{"compound": "BaSrPtSi", "space_group": "R3m", "system": "on the lattice of BaSrPtGe", "method": "HSE06", "N(E) within ~0.2 eV of EF [states/eV per atom]": 0.500, "mean Fermi speed [10⁵ m/s]": 3.734}
{"compound": "ScRh2Pt", "space_group": "P4/mmm", "method": "LDA", "N(E) within ~0.2 eV of EF [states/eV per atom]": 0.808, "mean Fermi speed [10⁵ m/s]": 4.587}
{"compound": "CmPt2", "space_group": "Fd-3m, no. 227", "method": "PBEsol", "N(E) within ~0.2 eV of EF [states/eV per atom]": 0.502, "largest single-site spin moment (m_max) [μB]": 6.692}
{"compound": "Si4TiW", "space_group": "F222, no. 22", "method": "r2SCAN", "N(E) within ~0.2 eV of EF [states/eV per atom]": 0.279, "orientationally averaged unscreened plasma frequency [eV]": 3.325, "(ρλ)_avg over directions [10⁻¹⁶ Ω m²]": 22.05}
{"compound": "AsCZr2", "space_group": "P6_3/mmc, no. 194", "system": "at the lattice parameters of Ti2CAs", "method": "LDA (VWN)", "N(E) within ~0.2 eV of EF [states/eV per atom]": 0.514}
{"compound": "NiAs-type AlP", "space_group": "P63/mmc", "method": "HSE06", "N(E) within ~0.2 eV of EF [states/eV per atom]": 0.103}
{"compound": "LaSeSnY", "space_group": "R3m, no. 160", "method": "HSE06", "N(E) within ~0.2 eV of EF [states/eV per atom]": 0.246, "mean Fermi speed [10⁵ m/s]": 5.041}
{"compound": "FeGeRhRu", "space_group": "F-43m, no. 216", "method": "MS-PBEl", "N(E) within ~0.2 eV of EF [states/eV per atom]": 0.579, "mean Fermi speed [10⁵ m/s]": 2.502, "near-EF spin polarization [%]": -62.13, "largest single-site spin moment (m_max) [μB]": 3.215}